Calculated properties

FrCdI₃(001) slab in C2/m, film thickness 18.2 Å by HSE03 (remark: doubtful: it includes the strain energy of another functional's geometry) -> surface energy 0.0 J m⁻²
Fe5Ni in C2/m by PBEsol (remark: not the ground state) -> polycrystalline longitudinal elastic wave velocity vl 7.187 km s⁻¹, vt (polycrystal) 4.176 km s⁻¹, Debye temperature from elastic wave velocities 640.2 K
Nb2Ru in P-3m1, (11-20) surface, 6.7 Å film by HSE06 -> electron work function 4.5 eV
CdBiSb in P1 by r²SCAN-L -> DOS within ~0.4 eV of EF 0.392 states/eV per atom
Pt₅Ni, (010) film, thickness: approx. 12 Å by PBEsol -> electron work function 5.7 eV
WCo₂Al in P4/mmm by r2SCAN -> DOS within ~0.4 eV of EF 0.477 states/eV per atom
Ge₈SSe₇ in Cm, neutral antisite Ge on the Se sublattice (Ge_Se) (site 3 of 5), 32-atom supercell by r²SCAN+rVV10 -> average outward breathing displacement of the defect's nearest neighbours 0.022 angstrom, largest displacement magnitude among host-lattice atoms 0.291 angstrom
MnAu₃, (100) film, thickness: approx. 8 Å by PBEsol+DMFT -> max. long-lived d moment (PM state) 4.067 μ_B, max. d-shell μ_inst 4.126 μ_B
clinopyroxene CaMnSi₂O₆, Ga substitutional on Si (Ga_Si), 1-in-8 replacement by r2SCAN (remark: not the ground state) -> total spin magnetic moment of the cell 19 μ_B, maximum local spin moment 4.344 μ_B
MgZr₂Pt(110) slab in P4mm, film thickness 7.0 Å by PBEsol -> calculated band-gap energy 0.0 eV
V₄Rh₅(110) slab in I4/mmm, film thickness 11.3 Å by r2SCAN -> DOS within ~0.2 eV of EF 0.931 states/eV per atom, spin polarisation near the Fermi level 51.43 %, maximum local spin moment 1.846 μ_B
ThBrCl in P2₁/m by r²SCAN+D3(BJ) -> E_form -2.0 eV/atom
CoCu3Al6 in P3m1 by HISS -> calculated band-gap energy 0.0 eV
Hf₂TiZrO₈ in I4̄ by revTPSS (remark: doubtful: it includes the strain energy of another functional's geometry) -> E_form -3.4 eV/atom
L12 TaIr₃ by optB88-vdW -> DOS within ~0.4 eV of EF 0.415 states/eV per atom
NiAs-type MgTe by PBEsol -> length of lattice vector a 4.179 angstrom, c-axis lattice parameter 6.815 angstrom, density ρ 4.895 g/cm³, mean NN distance 2.954 angstrom, average bond length from Mg to its 6 closest atoms 2.954 angstrom [measured: MgTe (β, wurtzite, P63mc): density 3.81 g/cm³]